Calculated properties

Mo5Al22 in Fdd2
functional: RPBE//rev-vdW-DF2
enthalpy of formation at 298 K (harmonic approximation): -0.244 eV/atom